* bare W(110), reaction [C5H4N]* + Mo(cht)(CO)3 → [C5H4N]Mo(cht)(CO)2* + CO (Mo(cht)(CO)3 = tricarbonyl(cycloheptatriene)molybdenum) at a full inhibitor layer of pyridine (bound by pyridine → C5H4N* + ½ H2; 4.7 per nm²), 1.48 nm² cell: r²SCAN+rVV10 (remark: a spectator ligand has slipped on or left its metal; an unconfirmed saddle) d(Mo–N) of the reacting pair at the TS 2.64 Å, d(Mo–C) of the reacting pair at the TS 3.39 Å